Computed values

r2SCAN+rVV10 predicts that BaRuB (P4/nmm) has a layer thickness d (between outermost atomic centres) of 5.14 Å, a relaxation strain of the exfoliated layer of -0.5 %, a d_interlayer (bulk) of 9.24 Å and a closest atomic contact between neighboring layers of 4.99 Å.
r2SCAN with HSE06 band edges predicts that an Er-for-Ag substitution in silver dimolybdate (P1̄) (site multiplicity 2, Wyckoff letter i, coordinates 0.23, 0.73, 0.54) (remark: further charges may be stable) has a number of unpaired non-4f electrons (q = +2) of 0.00 and a number of unpaired non-4f electrons (q = +1) of 1.
DD-RSH-CAM predicts that Cl on S's site in CsCuS4 (P212121) (site 4a at 0.18 0.9 0.1) has a (+/0) charge transition level above the VBM of 0.70 eV, a (+/0) charge transition level below the CBM of 2.96 eV, a (0/-) charge transition level above the VBM of 2.05 eV and a (0/-) charge transition level below the CBM of 1.60 eV.
RPA+ on r2SCAN's orbitals predicts that Va_Ca migration in rock-salt CaO (q=-2) (remark: not checked against measurements) has a migration barrier for a nearest-neighbor hop of 3.39 Å of 2.19 eV.
hybrid DFT (HSE06) predicts that a Cu4TiTe4(001) slab (I-42m) (top layer Cu, then 2 Te, from the bulk band edges) has an ionization potential of 4.58 eV.
r2SCAN+rVV10 gives a vulcanite CuTe(001) slab (Pmmn) (top layer Te, then Cu) a surface energy γ of 0.18 J m⁻².
RPA+ on r2SCAN's orbitals gives the neutral point defect Va_O (on the site with bonds of Ga 1.83, Ga 1.94, Ga 1.94 Å) in β-Ga2O3 (q=0) (remark: this method missed its lab check) a formation energy referenced to half an isolated O2 molecule of 5.12 eV.
r2SCAN+rVV10 gives the (001) surface of Pd(AsF6)2 (P-1) (ending in F over F, F and As, from the bulk band edges) an electron affinity χ of 7.51 eV.